DFT results

compound, case, functional, remark, oxygen-17 quadrupolar coupling C_Q [MHz]
reduced-density amorphous InGaZnO4 (ρ = 4.75 g cm⁻³), "O atom (bonded to 2 In and 1 Ga; 2.95 Å from the defect) at interstitial H (charge -1; as a hydroxyl; nearest metals Ga at 2.4 Å, Zn at 2.7 Å, In at 2.7 Å, In at 2.9 Å and Ga at 2.9 Å)", LAK on r2SCAN geometries, "such values missed their lab check; a learned potential made the glass; it may ionize in a larger cell; metals trap two of the electrons, and in HSE06 such forms are almost never as stable as charge +1; the sign means little, as η is near 1", -4.06
amorphous Ga-Zn oxide (Ga:Zn = 2:1), "O atom (bonded to 1 Ga and 3 Zn; 3.97 Å from the defect) at interstitial H (charge -1; as a hydroxyl; nearest metals Zn at 2.4 Å, Zn at 2.5 Å, Zn at 2.6 Å, Zn at 2.8 Å and Ga at 2.8 Å)", LAK on r2SCAN geometries, "such values missed their lab check; a learned potential made the glass; metals trap two of the electrons, and in HSE06 such forms are almost never as stable as charge +1; includes a lasting rearrangement of the glass", 1.66